Q: What does rev-vdW-DF2 give for the reaction CH3NHCH2CH2N(CH3)CH3* → CH3N(CH3)CH2CH2NCH3* + H* on Al-terminated NiAl(100) (remark: this method missed its lab check)?
A: The reaction barrier measured from the adsorbed reactant is 0.71 eV and the apparent activation barrier, referenced to the gas-phase reactant is -1.38 eV.